compound  space group  case  functional  remark  result
C14H14Cl2CdN2O  P-1  -  r2SCAN+D3(BJ)  doubtful  orientationally averaged effective hole mass (harmonic average) 2.307 m_e
MgZnO₂  Cm  +1.6% biaxial strain in (001), no Poisson relaxation  PBEsol+D3  -  orientationally averaged effective hole mass (harmonic average) 0.858 m_e
CsNiF₃ (cesium nickel trifluoride)  Pm3̄m  -  DFT (PBEsol)  not the ground state; doubtful  orientationally averaged effective hole mass (harmonic average) 3.980 m_e
Ni₂V₂O₇ (nickel pyrovanadate)  C2/c  -  r2SCAN meta-GGA  not the ground state  orientationally averaged effective hole mass (harmonic average) 2.999 m_e; largest single-site spin moment (m_max) 1.636 μB
orthorhombic lead zirconium oxide  -  +3% biaxial strain in (001), no Poisson relaxation  DFT (PBEsol)  -  orientationally averaged effective hole mass (harmonic average) 0.716 m_e; energy relative to the unstrained structure 20.39 meV atom⁻¹; half-trace of the in-plane stress tensor (compression negative) 6.763 GPa
Ba₂SOCl₂  C2  -  HSE12s  doubtful  orientationally averaged effective hole mass (harmonic average) 3.146 m_e
K2NiF4-type calcium orthogermanate  -  -  DFT (PBEsol)  -  orientationally averaged effective hole mass (harmonic average) 1.219 m_e; median ħω of optical transitions 8.896 eV
NaBrF₆  R3̄m  -  EV93  -  orientationally averaged effective hole mass (harmonic average) 4.150 m_e
Mg₃ZnAl₂P₂N₈  P1  -  HSE06 hybrid DFT  doubtful  orientationally averaged effective hole mass (harmonic average) 1.303 m_e
Mg₇Se₅Te₂  R3m  under uniaxial strain of -1% in the [112̄0] direction  DFT (PBEsol)  -  orientationally averaged effective hole mass (harmonic average) 0.501 m_e; energy relative to the unstrained structure 0.374 meV atom⁻¹; longitudinal stress in uniaxial tension (+) or compression (−) -0.415 GPa
C₁₀Br₈N₂  P2₁/c  under 1 GPa pressure  DFT-LDA  doubtful  orientationally averaged effective hole mass (harmonic average) 2.602 m_e
anti-La2O3-type magnesium nitride  -  +1.5% (112̄0) biaxial strain  mBJ  -  orientationally averaged effective hole mass (harmonic average) 0.600 m_e
K₂MoOCl₅ (potassium oxopentachloromolybdate(V))  I4mm  -  HSE06 hybrid DFT  -  orientationally averaged effective hole mass (harmonic average) 2.076 m_e; largest single-site spin moment (m_max) 0.906 μB
CaB₂S₄  Cccm  -  DFT (PBEsol)  doubtful  orientationally averaged effective hole mass (harmonic average) 0.611 m_e
C₆H₉N₅Pd  P1̄  -  TASK  doubtful  orientationally averaged effective hole mass (harmonic average) 4.095 m_e
Lu2Si2O7  C2/m  at 4.5 GPa  DFT (PBEsol)  -  orientationally averaged effective hole mass (harmonic average) 2.570 m_e
CaLiBi  P4/nmm  -  LAK  -  orientationally averaged effective hole mass (harmonic average) 0.161 m_e
Mg₄Se₂I₃Br  Cm  -  r2SCAN+D3(BJ)-ATM  -  orientationally averaged effective hole mass (harmonic average) 0.612 m_e
InAl₄PSb₄  I4̄  under 1 GPa pressure  DFT (PBEsol)  -  orientationally averaged effective hole mass (harmonic average) 0.208 m_e; Hill-averaged shear modulus GH 29.53 GPa; E_VRH 76.31 GPa; c11 94.35 GPa; c12 41.37 GPa
Hf₂PtS₂Se₄  Cm  under uniaxial strain of -2% in the [001] direction  rev-vdW-DF2  doubtful  orientationally averaged effective hole mass (harmonic average) 0.410 m_e
Mg₄SnSiO₈  P3m1  under uniaxial strain of -1% in the [11̄00] direction  DFT-LDA  -  orientationally averaged effective hole mass (harmonic average) 3.353 m_e
C6H6O7  P212121  -  HSE06+D3(BJ)  doubtful  orientationally averaged effective hole mass (harmonic average) 6.875 m_e
titanite-type CaGe₂O₅  C2/c  under 8 GPa pressure  GLLB-SC  -  orientationally averaged effective hole mass (harmonic average) 2.938 m_e
NaNbO₃ (sodium niobium oxide)  Pm3̄m  under 8 GPa pressure  r2SCAN meta-GGA  doubtful  orientationally averaged effective hole mass (harmonic average) 1.547 m_e
MgZn₂Cl₆  C2/m  -  r2SCAN+rVV10  doubtful  orientationally averaged effective hole mass (harmonic average) 1.504 m_e
C₆H₈Cl₂N₂Pt  P2/c  -  HSE12s+SOC  doubtful  orientationally averaged effective hole mass (harmonic average) 0.705 m_e
Pb₃STeSe  C2/m  +2.4% biaxial strain in (100), no Poisson relaxation  AM05  doubtful  orientationally averaged effective hole mass (harmonic average) 0.178 m_e
BaLaCuS₂Se  Cmcm  -  r2SCAN meta-GGA  -  orientationally averaged effective hole mass (harmonic average) 0.790 m_e
CAl4Cl6O  R3m  at 1 GPa  rVV10  doubtful  orientationally averaged effective hole mass (harmonic average) 1.630 m_e
C₈H₆N₂S₆  P2₁/c  -  TASK  -  orientationally averaged effective hole mass (harmonic average) 1.270 m_e
AuNCO  R-3  on the lattice of AgNCO  r2SCAN+D3(BJ)  -  orientationally averaged effective hole mass (harmonic average) 2.337 m_e
Ba2Mg2Sb3  C2/m  +1% uniaxial strain along [001]  r2SCAN meta-GGA  -  orientationally averaged effective hole mass (harmonic average) 0.451 m_e; energy relative to the unstrained structure 0.636 meV atom⁻¹; longitudinal stress in uniaxial tension (+) or compression (−) 0.624 GPa